First-principles data

DFT (PBEsol) run on Ta2Cl (#12) (remark: without LO-TO splitting) finished: top zone-centre optical mode = 254 cm^-1
DFT (PBE) run on WN2 (P63/mmc) (remark: without LO-TO splitting) finished: top zone-centre optical mode = 1095 cm^-1
r²SCAN+D3(BJ) run on ZrSnSe4 (P-3m1) (remark: without LO-TO splitting) finished: top zone-centre optical mode = 263 cm^-1
SevenNet-l3i5 (machine-learned potential) run on Mn2SiO4 (#227) (remark: not the ground state; without LO-TO splitting) finished: top zone-centre optical mode = 772 cm^-1